* aqueous [FeI(H2O)5]⁺, octahedral, quintet: B3LYP-D4/C-PCM with 12 explicit outer waters average Fe–I bond length 2.975 Å, average Fe–OH₂ bond length 2.162 Å, count of donated hydrogen bonds to outer-sphere water 9, number of solute–outer water hydrogen bonds with the solute as acceptor 6